First-principles data

Pb$_2$GeSe$_4$O$_{12}$ [P2$_1$/c], at 300 K by r2SCAN => frequency ω at which the normalized cumulative κ$_L$ reaches 50% 30 cm⁻¹, frequency ω at which the normalized cumulative κ$_L$ reaches 90% 142 cm⁻¹